Calculated properties

## Ta₂NbW₂C₅ (R-3m), +1.5% biaxial strain in the (0001) plane
PET-MAD-S 1.6 (machine-learned potential) results
elastic strain energy: 6.248 meV per atom
average in-plane normal stress (+ tensile, − compressive): 6.156 GPa

## Ta₃Nb₃CN₅ (Cm)
GGA-PBE results
remark: doubtful: it includes the strain energy of another functional's geometry
formation enthalpy: -1.19 eV per atom

## Pb2ZrRuO6 (C2/m)
WC results
remark: doubtful: it includes the strain energy of another functional's geometry
formation enthalpy: -1.94 eV per atom

## CaSrO₄ (I422)
CHGNet 0.3.0 (machine-learned potential) results
remark: without LO-TO splitting
highest Γ-point phonon frequency: 810 cm⁻¹